Calculated properties

Q: What does transition-state theory on optB88-vdW//r²SCAN+rVV10 give for the reaction MoCp2H2 → C10H11Mo* + H* (by C-H scission; MoCp2H2 = bis(cyclopentadienyl)dihydridomolybdenum) at a full inhibitor layer of acetylacetone (enol) (bound by Hacac → C5H7O2* + ½ H2; 2.7 per nm²) on clean W(110) surface (10 Pa gas pressure, 1.48 nm² cell) (remark: not checked against measurements; assumes that the H is carried off; the inhibitors move aside, over an unknown barrier; with estimated vibrations)?
A: The log10 of the net turnover frequency in s⁻¹ at 150 °C, neglecting competing reactions is -24.9, the log10 of the net turnover frequency in s⁻¹ at 250 °C, neglecting competing reactions is -20.3 and the log10 of the net turnover frequency in s⁻¹ at 350 °C, neglecting competing reactions is -17.2.